{"compound": "nitrogen on the oxygen site in an amorphous HfO2/amorphous SiO2 stack between TiN(001) electrodes with 1.7 excess oxygen atoms per nm²", "system": "7.2 Å from the electrode's outer plane at interface 1 (with the amorphous HfO2), in the amorphous HfO2, at a site bonded to 3 Hf, 8.6×10¹³ per cm²", "method": "HSE06", "remark": "one site in one model; includes a wider rearrangement of the stack; not checked against measurements", "E_f at the electrode's EF (N2 and O2 molecule references) [eV]": 2.75}